First-principles data

formula & symmetry & system & functional & result \\
\hline
Nb2CoNi2Si4 & P3m1 & - & PBEsol & elastic stiffness coefficient c33 260.9 GPa; elastic stiffness coefficient c44 73.31 GPa; VRH Poisson's ratio 0.355; polycrystalline P-wave velocity 6.441 km/s; transverse sound velocity vt of the polycrystalline aggregate 3.053 km/s; elastic Debye temperature θD 421.1 K \\
Cu2RhI6 & R-3, rhombohedral & - & rVV10 & elastic stiffness coefficient c33 28.26 GPa; elastic stiffness coefficient c44 3.76 GPa; VRH Poisson's ratio 0.422 \\
Ir5Sn2 & P4/mmm, tetragonal & - & PBEsol & elastic stiffness coefficient c33 234.2 GPa; elastic stiffness coefficient c44 93.23 GPa; VRH Poisson's ratio 0.353; polycrystalline P-wave velocity 4.265 km/s; transverse sound velocity vt of the polycrystalline aggregate 2.034 km/s; elastic Debye temperature θD 265.8 K \\
Mg2CoAl & P6_3/mmc, hexagonal & using the Mg2PtAl cell parameters & r2SCAN & elastic stiffness coefficient c33 77.09 GPa; elastic stiffness coefficient c44 37.71 GPa; VRH Poisson's ratio 0.272; polycrystalline P-wave velocity 5.630 km/s; transverse sound velocity vt of the polycrystalline aggregate 3.151 km/s; elastic Debye temperature θD 400.8 K \\
Ni2AgIn2 & P3m1, trigonal & - & PBEsol & elastic stiffness coefficient c33 214.5 GPa; elastic stiffness coefficient c44 32.16 GPa; VRH Poisson's ratio 0.354; polycrystalline P-wave velocity 4.283 km/s; transverse sound velocity vt of the polycrystalline aggregate 2.035 km/s; elastic Debye temperature θD 267.0 K \\
β-InSe & P63/mmc & started as P63/mmc & PBEsol+D3(BJ) & elastic stiffness coefficient c33 55.57 GPa; elastic stiffness coefficient c44 12.71 GPa; VRH Poisson's ratio 0.283 \\
AgSnBi & I4mm, tetragonal & - & LDA & elastic stiffness coefficient c33 78.05 GPa; elastic stiffness coefficient c44 9.26 GPa; VRH Poisson's ratio 0.429 \\
Y2Sb & P4/nmm, tetragonal & - & r2SCAN & elastic stiffness coefficient c33 154.5 GPa; elastic stiffness coefficient c44 36.91 GPa; VRH Poisson's ratio 0.244; polycrystalline P-wave velocity 4.510 km/s; transverse sound velocity vt of the polycrystalline aggregate 2.625 km/s; elastic Debye temperature θD 284.5 K \\
TaCr3Al2C2 & P3m1, trigonal & - & r2SCAN & elastic stiffness coefficient c33 356.3 GPa; elastic stiffness coefficient c44 152.1 GPa; VRH Poisson's ratio 0.216; polycrystalline P-wave velocity 7.291 km/s; transverse sound velocity vt of the polycrystalline aggregate 4.390 km/s; elastic Debye temperature θD 634.6 K \\
ZrCuAl & P-62m, hexagonal & - & PBEsol & elastic stiffness coefficient c33 189.4 GPa; elastic stiffness coefficient c44 106.9 GPa; VRH Poisson's ratio 0.266; polycrystalline P-wave velocity 6.108 km/s; transverse sound velocity vt of the polycrystalline aggregate 3.450 km/s; elastic Debye temperature θD 451.6 K \\
In4GaPSb4 & R3m, rhombohedral & - & PBEsol & elastic stiffness coefficient c33 88.47 GPa; elastic stiffness coefficient c44 19.62 GPa; VRH Poisson's ratio 0.305; empirical-model Hv 3.107 GPa; polycrystalline P-wave velocity 3.658 km/s; transverse sound velocity vt of the polycrystalline aggregate 1.937 km/s \\
V6Ga2C & P4/mmm, tetragonal & - & PBEsol & elastic stiffness coefficient c33 296.4 GPa; elastic stiffness coefficient c44 120.3 GPa; VRH Poisson's ratio 0.312; polycrystalline P-wave velocity 6.824 km/s; transverse sound velocity vt of the polycrystalline aggregate 3.570 km/s; elastic Debye temperature θD 512.9 K \\
CsCdIrCl6 & P312, trigonal & - & r2SCAN & elastic stiffness coefficient c33 22.86 GPa; elastic stiffness coefficient c44 6.66 GPa; VRH Poisson's ratio 0.331; polycrystalline P-wave velocity 2.789 km/s; transverse sound velocity vt of the polycrystalline aggregate 1.403 km/s; elastic Debye temperature θD 147.6 K \\
LuAg4 & I4/m, tetragonal & - & r2SCAN & elastic stiffness coefficient c33 118.5 GPa; elastic stiffness coefficient c44 56.54 GPa; VRH Poisson's ratio 0.345; polycrystalline P-wave velocity 3.636 km/s; transverse sound velocity vt of the polycrystalline aggregate 1.768 km/s; elastic Debye temperature θD 223.2 K \\
CaZrTeO6 & P312, trigonal & - & BEEF-vdW & elastic stiffness coefficient c33 96.25 GPa; elastic stiffness coefficient c44 34.44 GPa; VRH Poisson's ratio 0.289; polycrystalline P-wave velocity 5.695 km/s; transverse sound velocity vt of the polycrystalline aggregate 3.102 km/s; elastic Debye temperature θD 424.3 K \\
V4ZnC2As & P-6m2, hexagonal & - & HSE06 & elastic stiffness coefficient c33 312.2 GPa; elastic stiffness coefficient c44 144.7 GPa; VRH Poisson's ratio 0.214; polycrystalline P-wave velocity 7.471 km/s; transverse sound velocity vt of the polycrystalline aggregate 4.505 km/s; elastic Debye temperature θD 654.0 K \\